DFT results

Sc8RhPd2 (C2/m), (001) facet, top layer ScPd, then Sc and, on the other side, top layer Sc, then Sc and Rh; r²SCAN; mean surface energy: 1.43 J/m²; mean tensile surface stress averaged over directions: 1.7 N/m